Computed values

indium(III) phosphide (InP), carbon-silicon pair (C_P–Si_In), charge 0, C3v symmetry, local vibrational mode: the 3rd highest of 6 found about its light atoms, 2-fold degenerate by HSE06 at r2SCAN's lattice (remark: further local modes may be missing) => harmonic vibrational frequency (64-site supercell, single k-point) 374 cm⁻¹
ZnTe:Sb (F-43m, N_Sb = 2.8×10²⁰ cm⁻³, 1.56% of Te sites), periodic array of neutral dopants, at the undoped r2SCAN+rVV10 lattice by r2SCAN (remark: not checked against measurements) => ⟨Δa/a⟩ expected on full cell relaxation -0.017 %, linear lattice dilation per unit dopant density -0.60 Å^3, calculated bandgap shift caused solely by the dopants' lattice strain 0.003 eV
a-In-Ga-O (cation ratio In:Ga = 1:2), O atom (bonded to 1 In and 2 Ga at 1.82 to 2.30 Å), defect-free, quenched sample 3 by r2SCAN (remark: such values missed their lab check; a learned potential made the glass) => ¹⁷O quadrupolar coupling constant C_Q 2.51 MHz, electric-field-gradient (EFG) asymmetry η 0.77
HF-modified H:Si(100)-(2×1) (5.1 added HF/nm², originally one H per dimer atom), recoil ejection of SiF3 from the surface, kick along the outward normal to the group SiF3 as a whole, which has 1 Si-Si bond to the surface and whose Si lies 1.48 Å below the highest atom, 1.18 nm² cell at 0 K by r2SCAN+rVV10 on r2SCAN geometries (remark: the same calculation in r2SCAN missed its lab check on differences between elements' cohesive energies) => energy required to fully detach neutral SiF₃ without re-optimisation of either fragment 3.45 eV
Al(acac)(CH₃) → Al(CH₃) + acac, all adsorbed on Pt(111), acac: acetylacetonate by r2SCAN+rVV10//rev-vdW-DF2 (remark: the same calculation in rev-vdW-DF2 missed its lab check; DFT didn't follow the whole path) => forward barrier E_a,fwd, referenced to the adsorbed reactant 1.51 eV
hydroxylated hexagonal La2O3(0001), with 10.0 OH per nm², band of the O-H stretch of weakly hydrogen-bonded OH bonded to three La (the higher in wavenumber of 2 such; 2 modes per cell) at the reacting site after the step O-H* + HfCl4 → O-HfCl3* + HCl, 1.2 nm² cell by r2SCAN+rVV10 (remark: such values missed their lab check in r2SCAN+rVV10; one of several forms of this termination; the product may have lower forms) => intensity-weighted ⟨ν̃_harm⟩ 3766 cm⁻¹, harmonic wavenumber with deuterium substituted for hydrogen 2741 cm⁻¹
the gas-phase protolysis GeH4 + CH3C(O)OH → GeH3OC(CH3)(O) + H2 by transition-state theory with Eckart tunneling on ωB97M-V//ωB97X-D3(BJ) (remark: this method missed its lab check on rates) => log10(k_∞/k_coll) at 100 °C -24.7, log10(k_∞/k_coll) at 200 °C -20.4, log10(k_∞/k_coll) at 300 °C -17.5, log10(k_∞/k_coll) at 400 °C -15.4
monoclinic hafnia, strontium-lithium pair (Sr_Hf–Liᵢ), charge 0, spin 1/2, about C1 symmetry, nucleus: Hf with 7 O at 1.96 to 2.26 Å, 2.26 Å from the atom with the most spin by HSE06 (remark: this charge is never the stable one) => ∫(ρ↑ − ρ↓) dV over the atom's Voronoi cell -0.013 electrons, N_s↑ − N_s↓ in the atom's PAW sphere -0.001 electrons, l = 1 component of the spin population in the atom's PAW sphere -0.001 electrons, N_d↑ − N_d↓ in the atom's PAW sphere -0.012 electrons
the aqueous cleavage of the Si-O bond of Si(CF3)(OH)2-OSiH3 (a cluster model of a low-k film or a silane's monolayer) by HF, 3 further explicit waters, etchant at 1 mol/L, associative path by r2SCAN-D4/SMD//B3LYP-D4 (remark: this method missed its lab check) => activation free energy at 25 °C (largest rise from the reactants or any earlier minimum) 24.5 kJ mol⁻¹, log10 of the per-bond transition state theory rate in s⁻¹ at 25 °C in 1 M etchant 8.5
reaction Rh(EtCp)(cod)* → Rh(cyclo[CH2CH2CHCHCH2CHCHCH])(EtCp)* + H* on Rh(111) precovered with 10.2 H per nm², 1.57 nm² cell, cod: 1,5-cyclooctadiene by RPBE//rev-vdW-DF2 (remark: the reactant is unbound in this method, so this means little) => forward barrier E_a,fwd, referenced to the adsorbed reactant 0.79 eV
amorphous HfSiO4, reaction Si-O + NH3 → Si-NH2 + H-O of one molecule with one Si-O bond, at one 1.59 Å bond picked for a low transition state, with the attacked Si bonded to 4 O, and the leaving O to 1 Si and 1 Hf at an angle of 117° to the bond, in the product by r2SCAN+rVV10 (remark: a learned potential made the glass; other bonds change too; the attacked bond doesn't fully break) => Si(attacked)–O(leaving) distance 1.72 Å, d(Si–N) between the attacked atom and the N from the molecule 1.93 Å, r(N_mol···H_transferred) 2.47 Å, internuclear distance r from the migrating H to the leaving-group O 0.98 Å
AlN (hexagonal, P63mc) with 2.78% Pb occupancy on the Al site (1.3×10²¹ cm⁻³), periodic array of neutral dopants, at the undoped r2SCAN lattice, no spin-orbit coupling by HSE06 on r2SCAN geometries (remark: not checked against measurements) => calculated mean energy of the majority-spin Pb s level in the gap above the valence band edge 2.92 eV, calculated bottom of the majority-spin lead s level in the gap above the valence band edge 2.75 eV, calculated E_top of the majority-spin Pb s gap level − E_VBM 2.97 eV, fractional occupation of the majority-spin Pb s level within the gap 100 %, Pb projection of the majority-spin Pb s-like in-gap band 36 %
Al2O3 on GaN(0001), Ga atom (bonded to 1 O at 1.91 Å and 3 N at 1.93 to 1.94 Å; bonded to the added O; 1.7 Å into the GaN from the interface at the N face (000-1) of GaN) at an N dangling bond (backed by three Ga) with O in place of the N (charge 0; 1.2 Å into the GaN from the interface at the N face (000-1) of GaN) in a stack by HSE06 ΔSCF (remark: atoms' shifts narrowly missed their lab check; one small model of the interface; the glass has partly ordered) => Ga 2p XPS chemical shift relative to the average binding energy inside defect-free GaN 0.41 eV
clean Ru(0001), C atom (bonded to H, 2 C and Co; C-C 1.42 to 1.43 Å, C-Co 2.09 Å; one of 5 alike) of intact adsorbed CoCp2, coverage 0.99 per nm² by r2SCAN on r2SCAN+rVV10 geometries (remark: may be in another magnetic state) => Q_Bader of C (ground state) -0.12 e, CLS_max − CLS_min for C 1s over like atoms (initial state) 0.05 eV
subsurface interstitial N under the Mo(111) surface, the most weakly bound atom of an adsorbed layer of 9.7 N atoms/nm² (5 per cell), with the others left on the surface, most stable site 2.15 to 4.3 Å deep by r2SCAN+rVV10 on rescaled rev-vdW-DF2 geometries (remark: the same calculation in rev-vdW-DF2 missed its lab check on pure metals; the layer reconstructs the surface, and other reconstructions may be lower) => energy relative to the N adatom 1.18 eV
CH3CH2O adsorbed on Ir(111) precovered with 7.8 Cl per nm², 1.03 nm² cell by rev-vdW-DF2 (remark: the layer rearranges into a higher form than its reference, and a lower one may exist; the search may have missed a lower arrangement of the layer) => sum of net atomic Bader charges over the adsorbate -0.26 e, ΔΦ_ads -0.39 eV, highest-frequency harmonic mode of the adsorbate 3038 cm⁻¹
amorphous InGaZnO_x (In/Ga/Zn molar ratio 4/2/3), Ga atom (with a share of the trapped electrons; neighbours O at 1.90, 1.93 and 2.04 Å; nearest metal Zn at 2.60 Å; 1.69 Å from the defect) at an O vacancy (charge 0; the missing O was bonded to 1 In, 1 Ga and 1 Zn; nearest metals Ga at 1.7 Å, Zn at 1.9 Å, In at 2.4 Å, Zn at 3.0 Å and Zn at 3.5 Å) by r2SCAN (remark: a learned potential made the glass) => increase in s-electron count within the atomic sphere relative to the same atom without the defect 0.16
Co(CO)₄* → Co(CO)₃* + CO* over CoSi(100) terminated by Co and Si, CH₃ precoverage 5.1 nm⁻², 1.17 nm² cell by RPBE//rev-vdW-DF2 (remark: the barrier may be too low, as DFT didn't follow the whole path; no saddle was found on the path; the clean surface's value is doubtful) => change in energy of the proposed path's highest point on going from the clean to the covered surface, both measured from the gas 1.16 eV
aqueous cleavage of the Sn-O bond of Sn(CH3)(OH)2-OSn(OH)2CH3 (a cluster model of a tin-oxo resist) by acetic acid, 3 further explicit waters, etchant at 1 mol/L, a path on which the metal first binds the new group by ωB97M-V/SMD//B3LYP-D4 (remark: this method missed its lab check; the change with temperature is unreliable; rough, as its top isn't a saddle; the metal has fewer neighbors than in many solids, so may react far more easily than its film; the metal may hold too few waters; ωB97M-V's barriers on metals are below measured ones; forms with a further bridge, which can be much lower, were left out) => activation free energy at 80 °C (largest rise from the reactants or any earlier minimum) 35.1 kJ mol⁻¹, log10 of the per-bond transition state theory rate in s⁻¹ at 80 °C in 1 M etchant 7.7
a-In-Zn-O (cation ratio In:Zn = 1:2), In atom (with a share of the trapped electrons; neighbours O at 2.11, 2.16, 2.24 and 2.26 Å; nearest metal In at 2.98 Å; 3.97 Å from the defect) at interstitial H (charge -1; as a hydroxyl; nearest metals Zn at 2.7 Å, In at 2.7 Å, Zn at 2.8 Å, Zn at 3.1 Å and Zn at 3.1 Å) by r2SCAN ΔSCF (remark: not checked against measurements; a learned potential made the glass; it may ionize in a larger cell; metals trap two of the electrons, and in HSE06 such forms are almost never as stable as charge +1; includes a lasting rearrangement of the glass; without the cell's charged background, about 0.2 eV higher per unit of positive charge) => ΔE_B(In 3d) with respect to the pristine-film In average -0.39 eV
Zn₇MgSe₈ (No. 216), arsenic atom occupying a zinc lattice site, an ordered alloy, on the 4b site with 4 Se neighbours at a mean 2.47 Å by DD-RSH-CAM (remark: a charge may not be stable) => (+3/+2) level relative to the valence band maximum 0.14 eV, (+3/+2) level's depth below the conduction band minimum 3.06 eV
gas-phase dissociative electron attachment e⁻ + RuH(hfac)(CO)2 → Ru(hfac)(CO)2⁻ + H, hfac: hexafluoroacetylacetonato by ωB97M-V//ωB97X-D3(BJ) (remark: not checked against measurements) => thermochemical threshold at 0 K 0.39 eV
a-In-Zn-O (cation ratio In:Zn = 5:1), metal atom (of those within 4 Å) whose 1s level changes most at interstitial H (charge +1) by LAK on r2SCAN geometries (remark: such values missed their lab check; a learned potential made the glass; some sites include a lasting rearrangement of the glass) => magnitude of the ⁶⁷Zn quadrupole coupling constant C_Q, averaged over 7 sites where the metal is Zn 26.8 MHz, unsigned ⁶⁷Zn QCC (C_Q), min. over 7 Zn sites 16.9 MHz, upper end of the range of ⁶⁷Zn C_Q magnitudes across 7 sites occupied by zinc 56.2 MHz, standard deviation (1σ) of the magnitude of the ⁶⁷Zn quadrupolar coupling constant C_Q over 7 Zn sites 15.0 MHz
sapphire (aluminum oxide), zinc-vacancy pair (Zn_Al–v_O), charge 0, spin 1/2, about C1 symmetry, nucleus: O with 4 Al at 1.88 to 1.96 Å, 3.04 Å from the atom with the most spin by r2SCAN on HSE06 geometries => ¹⁷O quadrupolar coupling constant C_Q 2.65 MHz, ∫(ρ↑ − ρ↓) dV over the atom's Voronoi cell 0.037 electrons
reaction Al(N(CH3)2)2* + ZrCpCl3* → Al(N(CH3)2)2Cl* + ZrCpCl2* on Al-terminated D023-ZrAl3(110) by harmonic transition-state theory on rev-vdW-DF2 (remark: this method missed its lab check on barriers) => log10 of the forward rate constant in s⁻¹ at 200 °C, per site at unit coverages 8.6, log10 of the forward rate constant in s⁻¹ at 300 °C, per site at unit coverages 9.2, log10 of the forward rate constant in s⁻¹ at 400 °C, per site at unit coverages 9.6, log10 of the reverse reaction rate per site in s⁻¹ at unit coverages and 300 °C 4.7
bare NiSi(010), in the setting Pnma, whose b is the shortest axis, C atom (bonded to 3 H and Si; one of 3 alike) of intact adsorbed SiMe3(OH), coverage 0.89 per nm² by r2SCAN on r2SCAN+rVV10 geometries (remark: the thin slab distorts; the surface is metastable, as it has a lower form; the hole is probably overscreened in this small cell) => q_Bader(C) with the core hole (hole charge included) -1.44 e, Bader electrons gained by the adsorbate upon core-hole creation (overestimates the charge transfer) 0.31
gallium(III) nitride (GaN), boron-lithium pair (B_Ga–Li_Ga), net spin 0 μB at charge 0 and 1 μB at charge -1 by r2SCAN (remark: the same atoms are lower as another defect; the spin is unsure; one charge would lose its carrier to a band; from an extrapolated curve; such values missed their lab check) => E_rel (q = 0, from the q = -1 geometry) 0.33 eV, E_rel (q = -1, from the q = 0 geometry) 3.16 eV
rearranged form of bare β-Si3N4(0001), one impact of a neutral 5 eV O atom, incident along the normal, on a line that passes 1.78 Å from N 0.8 Å below the top and 0.46 Å from Si 1.9 Å below the top, slab at 0 K, depths below the host's highest atom, negative above it by r2SCAN molecular dynamics (remark: the total energy wasn't well conserved; one trajectory, not a mean) => potential energy change at 54.7 fs 1.42 eV, potential energy change at 68.2 fs 0.23 eV, potential energy change at 82.1 fs 0.46 eV, potential energy change at 103.3 fs 0.14 eV, potential energy change at 165 fs 0.09 eV, potential energy change at 207.1 fs 0.05 eV
a-In-Ga-O (cation ratio In:Ga = 3:1), In atom (with a share of the trapped electrons; neighbours O at 2.13, 2.18, 2.21 and 2.23 Å; nearest metal In at 2.81 Å; 3.61 Å from the defect) at an O vacancy holding one H (charge -1; as H on metal; the missing O was bonded to 4 In; nearest metals In at 2.0 Å, In at 2.3 Å, In at 2.3 Å, In at 2.3 Å and In at 3.6 Å) by LAK on r2SCAN geometries (remark: such values missed their lab check, which had only other elements; a learned potential made the glass; it may ionize in a larger cell; metals trap two of the electrons, and in HSE06 such forms are almost never as stable as charge +1; the sign means little, as η is near 1) => ¹¹⁵In NQCC (C_Q) 115 MHz, electric-field-gradient (EFG) asymmetry η 0.91
ZrSiO4 (I41/amd), La on Zr's site next to a vacancy of O, charge 0, spin 1/2, about Cs symmetry, nucleus: La with 7 O at 2.31 to 2.45 Å, part of the defect, 3.62 Å from the atom with the most spin by HSE06 (remark: this charge is never the stable one; the isotropic part lacks core polarization) => isotropic HFCC for lanthanum-139 104 MHz, b(¹³⁹La) (A∥ = a_iso + 2b) 25.8 MHz
SiH₃Cl* → SiH₃* + Cl* on CsCl-type RuSi(110), Ru/Si termination, 6.2 CO per nm² precoverage, 0.97 nm² cell by harmonic transition-state theory on RPBE//rev-vdW-DF2 => log10 of the unblocked reaction probability per gas-surface encounter at 300 °C (no blocking by the layer) -13.7
4H-silicon carbide, aluminum interstitial defect, 4H polytype, charge +1, no free-carrier scattering, 1e20 defects/cm³ by HSE06 (partly with r2SCAN force constants) + T-matrix and Boltzmann transport (remark: the same calculation in r2SCAN missed its lab check on dopants that give free carriers; the defect's scattering is probably a little low; from a small supercell, whose images affect the defect strongly) => lattice thermal conductivity perpendicular to the c axis at 300 K 220 W/(m·K), lattice thermal conductivity along the c axis at 300 K 203 W/(m·K)